Computed values

According to HSE06 hybrid DFT, the point defect Co<sub>Ni</sub> (site 1 of 3) in calcium nickel phosphide (Ca<sub>2</sub>Ni<sub>3</sub>P<sub>4</sub>) (P-4m2) (sublattice concentration 1/12) has an electronic density of states near the Fermi level (within about 0.4 eV) of 0.344 states/eV per atom.

At the SCAN+rVV10 level, zirconium tantalum telluride (Zr<sub>2</sub>TaTe<sub>6</sub>) (C2/m) shows an electronic density of states near the Fermi level (within about 0.4 eV) of 0.443 states/eV per atom.